Calculated properties

clean (110) facet of W, reaction [C5H14NSi]* + AlCl3 → Cl* + [C5H14NSi]AlCl2* at a full inhibitor layer of (dimethylamino)trimethylsilane (bound by SiMe3(NMe2) → SiC5H14N* + ½ H2; 2.0 per nm²), cell footprint 1.48 nm², gas pressure set to 10 Pa by transition-state theory on r²SCAN+rVV10 (remark: not checked against measurements; a higher saddle may lie on the way; from a constrained structure, not a true saddle; with estimated vibrations) -> log10 of the prefactor of the reaction from the adsorbed state in s⁻¹ (250 °C) 13.1, log10 of the rate constant of the reaction from the adsorbed state in s⁻¹ (250 °C) -3.2
OH- and NH-terminated β-Si3N4(0001) (6.0 OH/nm², 6.0 NH/nm²), reaction O-H* + HfCp2Me2 → O-Hf(C5H5)2Me* + CH4 (HfCp2Me2 = bis(cyclopentadienyl)dimethylhafnium), cell footprint 1.50 nm², gas pressure set to 10 Pa by transition-state theory on ωB97M-V//r²SCAN+rVV10 (remark: not checked against measurements; the slab has a lower form) -> Arrhenius activation energy of desorption of the gaseous product (250 °C) 0.11 eV, log10 of the rate constant of desorption of the gaseous product in s⁻¹ (250 °C) 12.2
amorphous SiO2 with 4.1 OH/nm², trichloro(propyl)silane adsorbed, 1.45 nm² of surface per supercell by r²SCAN+rVV10 (remark: one patch of a glass that a learned potential made; the slab has a lower form) -> shortest distance from the molecule's Cl to the surface's H 2.34 Å, net Bader charge of the adsorbed molecule 0.04 e
amorphous InGaZnO4 with one O atom replaced by N, host O site (original neighbors: Ga 1.82 Å, Zn 2.01 Å, In 2.11 Å), Fermi level: CBM, references: 1/2 N2, 1/2 O2 by DD-PBE0 (remark: a learned potential made the glass; not checked against measurements, and a related check on crystals missed; one site in one model) -> formation energy (charge +1) 5.78 eV, formation energy (charge -1) 3.05 eV